First-principles data

At the DFT (PBEsol) level, Si atom adsorption on the (111) surface of Cu (copper) [Fm-3m] (Si in a mid-terrace fcc site on unreconstructed vicinal (332), coordinated to 3 terrace Cu, close-packed B-type steps (triangular microfacet), terrace width 11.7 Å, one Si per 7.6 Å of step) shows a perpendicular distance d⊥ above the bulk-terminated terrace of 1.65 Å and a d_min(Si-Cu) of 2.28 Å.
At the DFT (PBEsol) level, gallium as a solute on the (110) face of Mo (molybdenum) [Im-3m] (Ga adsorbed on the terrace of unreconstructed stepped (5 4 -1), with 11.5 Å terraces and step edges parallel to [1-11], one adatom every 8.1 Å along the step direction) shows a perpendicular distance d⊥ above the bulk-terminated terrace of 1.87 Å and a d_min(Ga-Mo) of 2.54 Å.